Simulation summary

When Ba4SnSb4 (P4_2/nmc, No. 137) is calculated with r2SCAN+rVV10 (remark: without LO-TO splitting), the top zone-centre optical mode is 176 1/cm.